Computed values

When Cd on Ga's site next to Si on Ga's site in wurtzite GaN (space group P63mc) (charge +1, spin 1/2, about C1 symmetry, nucleus: Ga with 4 N at 1.93 to 1.97 Å, 5.16 Å from the atom with the most spin) is calculated with DFT-HSE06 (remark: the isotropic part lacks core polarization), the Fermi contact term for ⁶⁹Ga is -18.1 MHz and the ⁶⁹Ga anisotropic hyperfine parameter b (A∥ = a + 2b) is 2.49 MHz.
When an Os atom occupying a Ga lattice site in beta-gallium(III) oxide (charge +1, spin 1, on the Ga site with 6 O at a mean 2.00 Å, about Cs symmetry, nucleus: Ga with 6 O at 1.91 to 2.16 Å, 3.14 Å from the atom with the most spin, mean of 2 alike) is calculated with DFT-HSE06 (remark: the isotropic part lacks core polarization), the Fermi contact term for ⁶⁹Ga is 40.9 MHz and the ⁶⁹Ga anisotropic hyperfine parameter b (A∥ = a + 2b) is 1.47 MHz.